First-principles data

LDA gives Co$_{3}$Fe$_{4}$Pd (space group Im$\bar{3}$m) (remark: without LO-TO splitting) a highest optical phonon frequency at Γ of 334 1/cm.